Simulation summary

According to r²SCAN, the (100) surface of Zn17Ti15N32 (P1) has a surface energy of 1.5 J/m2.

At the r²SCAN level, Mg2Rh2Hg (Cmcm) shows a density of 8.86 g/cm³, an energy above competing phases of 70 meV/atom, a cohesive energy of 3.27 eV/atom and a states at Fermi level of 0.42 per eV per atom.

At the r²SCAN level, ZnV2O4(OH)2 (Pnma) (remark: the magnetic order is undecided) shows a largest atomic moment of 0.68 μB, a magnetisation of 0.00 T and a lead of parallel spins over the best other order of -18 meV per magnetic atom.

According to r²SCAN, Mo6NiZn3N2 (P2_1, #4) has a bulk modulus of 254 GPa.